First-principles data

Compound, Symmetry, Case, Method, Result, experiment
Be3BC, Cmcm, spin-paired calculation, r2SCAN, D_calc 2.31 g cm⁻³; cohesive energy Ec 5.14 eV atom⁻¹; total DOS at the Fermi energy 0.10 per eV per atom, -
CaCu4P2, R-3m, -, HSEsol, D_calc 5.82 g cm⁻³; energy relative to the most stable decomposition products 27 meV/atom, -
Cs6FeCrS6, Cm, -, r2SCAN, D_calc 3.72 g cm⁻³; energy relative to the most stable decomposition products -14 meV/atom; cohesive energy Ec 3.37 eV atom⁻¹, -
RbTaO3, Pm-3m, -, r2SCAN+rVV10, D_calc 8.02 g cm⁻³; cohesive energy Ec 6.44 eV atom⁻¹, -
ScBr3, R-3, -, r2SCAN+D4, D_calc 3.86 g cm⁻³; energy relative to the most stable decomposition products -341 meV/atom, density 3.914 g/cm³
Pd3Te4, R-3m, -, r2SCAN+rVV10, D_calc 8.46 g cm⁻³; energy relative to the most stable decomposition products 32 meV/atom; cohesive energy Ec 3.67 eV atom⁻¹; total DOS at the Fermi energy 0.38 per eV per atom, -
ScCo2B2, I4/mmm, -, PBE, D_calc 6.00 g cm⁻³; energy relative to the most stable decomposition products -11 meV/atom; cohesive energy Ec 5.95 eV atom⁻¹; total DOS at the Fermi energy 0.43 per eV per atom, -
MnHfN2, P4/mmm, -, r2SCAN, D_calc 9.96 g cm⁻³; energy relative to the most stable decomposition products 19 meV/atom; cohesive energy Ec 6.11 eV atom⁻¹; total DOS at the Fermi energy 0.25 per eV per atom, -